Calculated properties

an extra Rh atom in amorphous Al2O3, Fermi level at mid-gap | r2SCAN meta-GGA (remark: not checked against measurements; a learned potential made the glass) | most stable charge state: 1 e
clean Si(111)-2×2 with adatoms, band of the Si-H stretch of SiH bonded to three Si (one mode per cell) at the reacting site after the step GeH4(g) → GeH3* + H* (at an adatom and the nearest rest atom (bare Si and bare Si)), 1.5 nm² cell | rev-vdW-DF2 (remark: the product may have lower forms) | mean bond distance of the stretching bonds: 1.508 Å